Computed values

reaction cymene* + O* → cyclo[C(CH(CH3)2)CHCHC(CH2)CHCH]* + OH* on Ru(0001), cymene: p-cymene by harmonic transition-state theory on r2SCAN+rVV10//rev-vdW-DF2 (remark: the same calculation in rev-vdW-DF2 missed its lab check on barriers) -> log10(kf/s⁻¹) at 200 °C, per site at unit coverages -0.3, log10(kf/s⁻¹) at 300 °C, per site at unit coverages 2.1, log10(kf/s⁻¹) at 400 °C, per site at unit coverages 3.8, 300 °C reverse rate constant per site at unit coverages, log10(k/s⁻¹) 3.3
elementary step SiH4* + F* → SiH3* + HF* on C49-phase TiSi2(021) with Si termination (axis order a < c < b) by harmonic transition-state theory on rev-vdW-DF2 (remark: this method missed its lab check on barriers; a lower path, on which other bonds change too, may exist) -> log10(kf/s⁻¹) at 200 °C, per site at unit coverages -0.8, log10(kf/s⁻¹) at 300 °C, per site at unit coverages 1.6, log10(kf/s⁻¹) at 400 °C, per site at unit coverages 3.4, 300 °C reverse rate constant per site at unit coverages, log10(k/s⁻¹) 4.3
CNH_ad → NH_ad + Cad step on the Si-terminated IrSi(011) slab (bulk cell with b < a < c) by harmonic transition-state theory on RPBE//rev-vdW-DF2 -> base-10 logarithm of the forward reaction rate constant in s⁻¹ at 200 °C -11.0, base-10 logarithm of the forward reaction rate constant in s⁻¹ at 300 °C -6.8, base-10 logarithm of the forward reaction rate constant in s⁻¹ at 400 °C -3.8, 300 °C reverse rate constant per site at unit coverages, log10(k/s⁻¹) 8.2
surface reaction SiF3CH3_ads → SiF2CH3_ads + F_ads on single-crystal Mo(110) by harmonic transition-state theory on rev-vdW-DF2 (remark: this method missed its lab check on barriers; DFT didn't follow the whole path) -> base-10 logarithm of the forward reaction rate constant in s⁻¹ at 200 °C 8.2, base-10 logarithm of the forward reaction rate constant in s⁻¹ at 300 °C 8.7, base-10 logarithm of the forward reaction rate constant in s⁻¹ at 400 °C 9.0, 300 °C reverse rate constant per site at unit coverages, log10(k/s⁻¹) 3.3, log10 of the reactive sticking coefficient at 300 °C -4.2
bond scission of adsorbed SiCl2OH that gives SiCl2* and OH* on Si-terminated MoSi2(112) with the tetragonal crystal structure by harmonic transition-state theory on optB88-vdW//rev-vdW-DF2 (remark: the same calculation in rev-vdW-DF2 missed its lab check on barriers) -> base-10 logarithm of the forward reaction rate constant in s⁻¹ at 200 °C 12.3, base-10 logarithm of the forward reaction rate constant in s⁻¹ at 300 °C 12.4, base-10 logarithm of the forward reaction rate constant in s⁻¹ at 400 °C 12.5, 300 °C reverse rate constant per site at unit coverages, log10(k/s⁻¹) 10.3
the reaction CH3C(O)2CHC(CH3)O* + O* → CH3C(O)2CHC(CH2)O* + OH* on Rh(211) by harmonic transition-state theory on optB88-vdW//rev-vdW-DF2 (remark: the same calculation in rev-vdW-DF2 missed its lab check on barriers) -> log10(kf/s⁻¹) at 200 °C, per site at unit coverages 2.8, log10(kf/s⁻¹) at 300 °C, per site at unit coverages 4.4, log10(kf/s⁻¹) at 400 °C, per site at unit coverages 5.6, 300 °C reverse rate constant per site at unit coverages, log10(k/s⁻¹) 0.2
reaction Ir(acac)(CO)2* → Ir(CH3C(O)CC(CH3)O)(CO)2* + H* on Ir(111) precovered with 5.0 O per nm², 1.61 nm² cell, acac: acetylacetonate by harmonic transition-state theory on optB88-vdW//rev-vdW-DF2 (remark: the same calculation in rev-vdW-DF2 missed its lab check on clean surfaces' barriers) -> base-10 logarithm of the forward reaction rate constant in s⁻¹ at 200 °C -2.3, base-10 logarithm of the forward reaction rate constant in s⁻¹ at 300 °C 0.3, base-10 logarithm of the forward reaction rate constant in s⁻¹ at 400 °C 2.1, 300 °C reverse rate constant per site at unit coverages, log10(k/s⁻¹) -0.6, log10 of the reactive sticking coefficient at 300 °C, neglecting site blocking by the layer 0.0
reaction Co(iPr-dad)2* → Co(iPr-dad)* + iPr-dad* on Si-terminated CoSi2(111) precovered with 4.0 I per nm², 1.49 nm² cell, iPr-dad: 1,4-diisopropyl-1,4-diazabutadiene by harmonic transition-state theory on optB88-vdW//rev-vdW-DF2 (remark: the same calculation in rev-vdW-DF2 missed its lab check on clean surfaces' barriers; the path may rise further; only an estimate, as no saddle converged; may be too fast, as any rise to the separated fragments isn't counted) -> base-10 logarithm of the forward reaction rate constant in s⁻¹ at 200 °C -4.9, base-10 logarithm of the forward reaction rate constant in s⁻¹ at 300 °C -1.8, base-10 logarithm of the forward reaction rate constant in s⁻¹ at 400 °C 0.3, log10 of the reactive sticking coefficient at 300 °C, neglecting site blocking by the layer -9.4
Ni–F bond cleavage NiF* → Ni* + F* on the Ni/Si-terminated (111) face of NiSi by harmonic transition-state theory on RPBE//rev-vdW-DF2 (remark: a bond is so stretched that an adsorbate may be little more than its pieces; no saddle was found on the path) -> base-10 logarithm of the forward reaction rate constant in s⁻¹ at 200 °C 13.0, base-10 logarithm of the forward reaction rate constant in s⁻¹ at 300 °C 13.1, base-10 logarithm of the forward reaction rate constant in s⁻¹ at 400 °C 13.1
reaction Ti(N(CH3)2)3(Cp)* + H* → Ti(N(CH3)2)2(Cp)* + HN(CH3)2* on Al-terminated Al3Ti(110) by harmonic transition-state theory on rev-vdW-DF2 (remark: this method missed its lab check on barriers; a lower path, on which other bonds change too, may exist; only an estimate, as no saddle converged) -> log10(kf/s⁻¹) at 200 °C, per site at unit coverages -2.2, log10(kf/s⁻¹) at 300 °C, per site at unit coverages 0.5, log10(kf/s⁻¹) at 400 °C, per site at unit coverages 2.3, 300 °C reverse rate constant per site at unit coverages, log10(k/s⁻¹) -9.5
surface reaction Al(CH2CHCH2)Cl2_ads → Al(CH2CHCH2)Cl_ads + Cl_ads on RhAl(110), Al/Rh termination by harmonic transition-state theory on RPBE//rev-vdW-DF2 -> base-10 logarithm of the forward reaction rate constant in s⁻¹ at 200 °C 11.6, base-10 logarithm of the forward reaction rate constant in s⁻¹ at 300 °C 11.9, base-10 logarithm of the forward reaction rate constant in s⁻¹ at 400 °C 12.1, 300 °C reverse rate constant per site at unit coverages, log10(k/s⁻¹) 10.2, log10 of the reactive sticking coefficient at 300 °C 0.0
reaction Mo((CH3)3CNH)((CH3)3CN)(NH3)* → Mo((CH3)3CNH)((CH3)3CN)(NH2)* + H* on Mo/N-terminated β-Mo2N(001) by harmonic transition-state theory on rev-vdW-DF2 (remark: this method missed its lab check on barriers; the program warned about an electronic state; the barrier may be too low, as DFT didn't follow the whole path) -> base-10 logarithm of the forward reaction rate constant in s⁻¹ at 200 °C 5.5, base-10 logarithm of the forward reaction rate constant in s⁻¹ at 300 °C 6.7, base-10 logarithm of the forward reaction rate constant in s⁻¹ at 400 °C 7.5, 300 °C reverse rate constant per site at unit coverages, log10(k/s⁻¹) 0.6